DFT results

* Cs2TeO2F4 [C2/m], V_{F}[0] center, 36-atom cell, from the pure elements: DFT (PBEsol) formation energy 3.78 eV
* La3In2 [Immm], (010) surface plane, 11.1 Å film: r2SCAN meta-GGA work function 4.03 eV
* ordered Hf0.25Ti0.75N [C2/m], Mo_{Ti} center (site 2 of 3), 1 in 18: HSE06 hybrid DFT density of states within about 0.4 eV of the Fermi level 0.313 states/eV per atom
* BaLa2RuO6 [R-3], Lu_{La} center, 1 in 8: HISS (remark: doubtful) calculated widest gap near the Fermi level 3.172 eV